{"formula": "Al₃NiSm₃Si₂(21-30) surface", "sg": "No. 189", "case": "treated as non-magnetic", "xc": "r2SCAN meta-GGA", "surface energy [J/m²]": 1.27}
{"formula": "inverse perovskite InLa₃N(100) surface", "xc": "DFT (PBEsol)", "surface energy [J/m²]": 0.92}
{"formula": "BiPt₅Pd₄(116) surface", "sg": "No. 139", "xc": "r²SCAN+rVV10", "surface energy [J/m²]": 1.84}
{"formula": "In₇Pd₁₆La₆(311) surface", "sg": "No. 225", "xc": "r2SCAN meta-GGA", "surface energy [J/m²]": 1.14}